Calculated properties

Task: estimate the DD-PBE0 result for an O vacancy holding two H in amorphous In-Ga oxide (In:Ga = 1:5) (mean over sites, Fermi level at the conduction band minimum, against ½O2 and ½H2) (remark: a learned potential made the glass; not checked against measurements).
Answer: E^f (q = +2) 5.06 eV and E^f (q = 0) 4.12 eV